{"formula": "CCHCH2CC adsorbed on the Ir (111) facet", "xc": "rev-vdW-DF2", "shortest bond from adsorbate C to surface Ir [Å]": 1.92, "longest C-C bond length within the adsorbate [Å]": 1.53, "longest C-H bond length within the adsorbate [Å]": 1.11}